LaCrAsO₆ (Cc) / r²SCAN+U (remark: without scattering by spins) / r2SCAN+U phonon thermal conductivity in the a direction at 300 K from Boltzmann transport theory 5.00 W/m-K / κ_lat,b (300 K, BTE, r²SCAN+U) 4.40 W/m-K / phonon thermal conductivity in the c direction at 300 K from the BTE with r2SCAN+U force constants 3.20 W/m-K / r2SCAN+U Boltzmann-transport lattice thermal conductivity κl along the highest-κ direction at 300 K 5.00 W/m-K / average lattice thermal conductivity of the isotopically pure crystal at 300 K (BTE, r2SCAN+U) 4.20 W/m-K
PbCuAsO₄ (P-1) / r²SCAN+U / r2SCAN+U phonon thermal conductivity in the a direction at 300 K from Boltzmann transport theory 1.88 W/m-K / κ_lat,b (300 K, BTE, r²SCAN+U) 1.51 W/m-K / phonon thermal conductivity in the c direction at 300 K from the BTE with r2SCAN+U force constants 1.74 W/m-K / r2SCAN+U Boltzmann-transport lattice thermal conductivity κl along the highest-κ direction at 300 K 2.47 W/m-K / r2SCAN+U BTE phonon MFP at 50% thermal conductivity accumulation at 300 K 22.1 nm / average lattice thermal conductivity of the isotopically pure crystal at 300 K (BTE, r2SCAN+U) 1.67 W/m-K
Fe5(PO4)4 (P-1) / r²SCAN+U (remark: without scattering by spins) / r2SCAN+U phonon thermal conductivity in the a direction at 300 K from Boltzmann transport theory 1.76 W/m-K / κ_lat,b (300 K, BTE, r²SCAN+U) 2.32 W/m-K / phonon thermal conductivity in the c direction at 300 K from the BTE with r2SCAN+U force constants 2.07 W/m-K / r2SCAN+U Boltzmann-transport lattice thermal conductivity κl along the highest-κ direction at 300 K 2.88 W/m-K / average lattice thermal conductivity of the isotopically pure crystal at 300 K (BTE, r2SCAN+U) 2.18 W/m-K
Mn₅(AsO₄)₃Cl (P6₃/m) / r²SCAN+U (remark: without scattering by spins) / r2SCAN+U phonon thermal conductivity in the a direction at 300 K from Boltzmann transport theory 2.14 W/m-K / κ_lat,b (300 K, BTE, r²SCAN+U) 2.14 W/m-K / phonon thermal conductivity in the c direction at 300 K from the BTE with r2SCAN+U force constants 3.66 W/m-K / r2SCAN+U Boltzmann-transport lattice thermal conductivity κl along the highest-κ direction at 300 K 3.66 W/m-K / average lattice thermal conductivity of the isotopically pure crystal at 300 K (BTE, r2SCAN+U) 2.67 W/m-K
trilayer nickelate La438 / r²SCAN+U (remark: without scattering by spins) / r2SCAN+U phonon thermal conductivity in the a direction at 300 K from Boltzmann transport theory 6.21 W/m-K / κ_lat,b (300 K, BTE, r²SCAN+U) 6.21 W/m-K / phonon thermal conductivity in the c direction at 300 K from the BTE with r2SCAN+U force constants 3.18 W/m-K / r2SCAN+U Boltzmann-transport lattice thermal conductivity κl along the highest-κ direction at 300 K 6.21 W/m-K / average lattice thermal conductivity of the isotopically pure crystal at 300 K (BTE, r2SCAN+U) 5.22 W/m-K
double perovskite Ca₂NiWO₆ / r²SCAN+U (remark: without scattering by spins) / r2SCAN+U phonon thermal conductivity in the a direction at 300 K from Boltzmann transport theory 5.07 W/m-K / κ_lat,b (300 K, BTE, r²SCAN+U) 4.68 W/m-K / phonon thermal conductivity in the c direction at 300 K from the BTE with r2SCAN+U force constants 5.23 W/m-K / r2SCAN+U Boltzmann-transport lattice thermal conductivity κl along the highest-κ direction at 300 K 5.61 W/m-K / average lattice thermal conductivity of the isotopically pure crystal at 300 K (BTE, r2SCAN+U) 5.13 W/m-K
LuWO₄ (P2/c) / r²SCAN+U (remark: without scattering by spins) / r2SCAN+U phonon thermal conductivity in the a direction at 300 K from Boltzmann transport theory 7.49 W/m-K / κ_lat,b (300 K, BTE, r²SCAN+U) 4.54 W/m-K / phonon thermal conductivity in the c direction at 300 K from the BTE with r2SCAN+U force constants 7.74 W/m-K / r2SCAN+U Boltzmann-transport lattice thermal conductivity κl along the highest-κ direction at 300 K 8.18 W/m-K / average lattice thermal conductivity of the isotopically pure crystal at 300 K (BTE, r2SCAN+U) 6.64 W/m-K
crednerite CuMnO₂ / r²SCAN+U (remark: without scattering by spins) / r2SCAN+U phonon thermal conductivity in the a direction at 300 K from Boltzmann transport theory 10.48 W/m-K / κ_lat,b (300 K, BTE, r²SCAN+U) 28.98 W/m-K / phonon thermal conductivity in the c direction at 300 K from the BTE with r2SCAN+U force constants 30.49 W/m-K / r2SCAN+U Boltzmann-transport lattice thermal conductivity κl along the highest-κ direction at 300 K 31.23 W/m-K / average lattice thermal conductivity of the isotopically pure crystal at 300 K (BTE, r2SCAN+U) 23.75 W/m-K